Rb7O2BrCl2 (Imm2); r2SCAN+rVV10; m<sub>e</sub>* along a 0.41 mₑ; electron mass parallel to the c-axis 0.48 mₑ; b-axis electron effective mass 0.48 mₑ